formula	symmetry	case	functional	calculated bandgap energy [eV]
TaTiMo$_2$P$_4$	No. 38	-	HSE06 hybrid DFT	0.0
Ca$_3$MgPNI$_2$	No. 6	-	r2SCAN meta-GGA	2.1
Sr$_2$YS$_3$	No. 164	lattice fixed to that of Ca$_2$YS$_3$	TPSS	0.0
TiNbRu$_2$	No. 63	-	DFT-LDA	0.0